At the r2SCAN level, YPd4Si in Cmmm shows a permittivity at 633 nm (ε1) of -9.4 and a permittivity at 633 nm (ε2) of 15.

According to r2SCAN, PtRhBaGe₂ in I4̄m2, #119 has a permittivity at 633 nm (ε1) of -0.84 and a permittivity at 633 nm (ε2) of 15.

At the r2SCAN level, Ho2RhSi3 in P63/mmc shows a permittivity at 633 nm (ε1) of 3.3 and a permittivity at 633 nm (ε2) of 23.

According to r2SCAN, Ti2IrZn5 in Pbam has a permittivity at 633 nm (ε1) of -3.0 and a permittivity at 633 nm (ε2) of 19.